Simulation summary

Within PBE, the (100) face of Pb6S3SeTe2 [C2/m, no. 12] (film thickness 13.2 Å) is found to have an ionization energy of 4.7 eV.

Within PBEsol, the (110) face of ThSi2-type BaGe2 (film thickness 8.3 Å) is found to have a mean distance to the nearest neighbour of 2.745 Å, a distance between the film's outermost nuclei of 6.688 Å and a shortest distance between two atoms of 2.413 Å.

tin lead selenide (SnPbSe2) [P4/mmm, no. 123] was studied in PET-OMAD-S (machine-learned potential), where its highest zone-centre vibration of the computed cell equals 93.94 cm⁻¹.

Al at the Zn position (Al_Zn) (site 2 of 2) in magnesium zinc oxide (MgZn4O5) [I-4m2, no. 119] (25% Al doping) was studied in PBEsol, where its lattice constant a equals 3.231 Å, its lattice constant c equals 22.82 Å, its mean distance from the doped site to its 4 nearest neighbours equals 1.848 Å and its change in volume per atom equals 0.597 %.

The (110) face of scandium aluminum nitride (ScAlN2) [P4/mmm, no. 123] (film thickness 8.5 Å) was studied in WC, where its computed band gap equals 1.3 eV.

Within HSE06@PBE, a sheet of BiInS3 (remark: doubtful) is found to have an electron affinity of 4.5 eV.

A neutral Se-on-S antisite (site 9 of 9) in Hf5S9Se [P3m1] (45-atom cell, from the pure elements) was studied in rev-vdW-DF2, where its formation energy equals 0.6 eV.

Within PBE, a (11-20)-cut slab of gallium aluminum arsenide (GaAlAs2) (t_film ≈ 10 Å, surface ∥ parent {110}_cubic) is found to have an ionization energy of 5.1 eV.

KRbLa2Sn4O12 [I4/mmm, no. 139] was studied in HSE06, where its computed band gap equals 2.5 eV.

Within PBEsol, Sn substituting for Si (next to 4 Co) in Co2NiSi6 [C2/m] (1 in 24) is found to have a density of states within about 0.4 eV of the Fermi level of 0.241 states/eV per atom.

Within PW91, the (001) surface of rock-salt NbC [Fm-3m] (4.5 Å film) (remark: doubtful: it includes the strain energy of another functional's geometry) is found to have a surface energy of 1.5 J/m². Measurements on NbC (Fm-3m) find a mean surface energy of 2.35 J/m².

Within r2SCAN+rVV10, the W-Mo compound WMo2 [P-3m1, no. 164] is found to have a computed band gap of 0.0 eV.

Within LDA, a freestanding sheet of orthorhombic PdS2 (3L) is found to have an electron affinity of 4.9 eV.

The (110) face of Ta-Ti-Ru compound TaTiRu2 [P4/mmm, no. 123] (film thickness 6.5 Å) was studied in PBE, where its work function equals 4.7 eV.

Within PBEsol, the (11-20) face of barium strontium fluoride (BaSrF4) [R-3m, no. 166] (film thickness 8.6 Å) is found to have an ionization energy of 6.1 eV.

Within r2SCAN, the (001) face of rocksalt SnTe [Fm-3m, no. 225] (film thickness 9.4 Å) is found to have an electron affinity of 3.8 eV. Measurements on SnTe (cubic, Fm-3m) find an electron affinity of 4.5 eV (298 K).